Calculated properties

formula	symmetry	case	theory	result	experimental value
AsCoOSm	P4/nmm	-	r²SCAN	D_calc 7.77 g/cc; energy relative to the most stable decomposition products -30 meV/atom; DOS at the Fermi level 0.23 per eV per atom	-
TaMn3	Fm-3m	-	r²SCAN	D_calc 9.63 g/cc; energy relative to the most stable decomposition products 134 meV/atom; cohesive energy Ec 4.34 eV/atom; DOS at the Fermi level 0.79 per eV per atom	-
Ag4Al5Ca3Si2	Immm	-	r²SCAN	D_calc 4.48 g/cc; cohesive energy Ec 3.42 eV/atom; DOS at the Fermi level 0.311 per eV per atom	-
ThSe2Br2	P-1	-	r2SCAN+rVV10	D_calc 5.60 g/cc; energy relative to the most stable decomposition products 16 meV/atom; cohesive energy Ec 4.55 eV/atom	-
Ba2CoGe2O7	C2/c	-	r2SCAN+U	D_calc 5.12 g/cc; energy relative to the most stable decomposition products 6 meV/atom	-
CaH2	P42/mnm	no spin	r²SCAN	D_calc 1.49 g/cc; cohesive energy Ec 2.80 eV/atom	CaH2 (Pnma): cohesive energy 2.75 eV per atom; CaH2 (distorted PbCl2 type, Pnma): density 1.9 g/cm³
SrAuAl6	P4/mmm	-	OFR2	D_calc 4.59 g/cc; DOS at the Fermi level 0.23 per eV per atom	-
beta′-LiNiO4P	-	-	r2SCAN+U	D_calc 3.99 g/cc; energy relative to the most stable decomposition products -13 meV/atom	-
Al4Mn3Si2	C2	-	r²SCAN	D_calc 4.69 g/cc; energy relative to the most stable decomposition products 95 meV/atom; cohesive energy Ec 3.92 eV/atom; DOS at the Fermi level 0.42 per eV per atom	-
B2Ir3Y	P6/mmm	-	r²SCAN	D_calc 14.23 g/cc; energy relative to the most stable decomposition products 13 meV/atom; cohesive energy Ec 7.07 eV/atom; DOS at the Fermi level 0.30 per eV per atom	-
FeSi-type RuSi	P213	-	r²SCAN	D_calc 8.24 g/cc; energy relative to the most stable decomposition products -77 meV/atom; cohesive energy Ec 6.13 eV/atom	density 8.3 g/cm³ (cubic, T^4)
GdMgNi4	F-43m	-	r²SCAN	D_calc 8.19 g/cc; energy relative to the most stable decomposition products -38 meV/atom; cohesive energy Ec 4.37 eV/atom; DOS at the Fermi level 0.51 per eV per atom	-
Ba2Ca2P2O	I4/mmm	-	r2SCAN+rVV10	D_calc 4.04 g/cc; energy relative to the most stable decomposition products -67 meV/atom; cohesive energy Ec 4.63 eV/atom	-
C4H2O3Cl2	P-1	-	r2SCAN+rVV10	D_calc 1.98 g/cc; energy relative to the most stable decomposition products 232 meV/atom; cohesive energy Ec 4.81 eV/atom	-
CoIn2	Fm-3m	-	GGA-PBEsol	D_calc 8.41 g/cc; energy relative to the most stable decomposition products 136 meV/atom; DOS at the Fermi level 0.82 per eV per atom	CoIn2 (CuMg2 type, Fddd): density 8.68 g/cm³
SrSiO3	P-1	-	r²SCAN	D_calc 3.84 g/cc; energy relative to the most stable decomposition products 16 meV/atom; cohesive energy Ec 6.25 eV/atom	SrSiO3 (monoclinic, C2/c): density 3.65 g/cm³